First-principles data

Task: estimate the DFT-PBEsol result for randomly placed Ar atoms on W sites in W (Im-3m) (6.0 per 100 lattice sites).
Answer: typical nearest-neighbour Ar–Ar separation 2.95 Å, typical distance d(Ar–W) to the closest W atom 2.58 Å and typical nearest-neighbour W–W separation 2.68 Å